compound	symmetry	case	theory	non-dissociative CO adsorption energy with the RPBE functional [eV]
FeMn4Ge	Cmmm	(010) facet	RPBE	-1.42